Q: What does OFR2 give for Sr7TaO8 in I4/mmm (far pair) (remark: doubtful)?
A: The total magnetization of the cell is 0.370 μB and the largest atomic spin magnetic moment is 0.233 μB.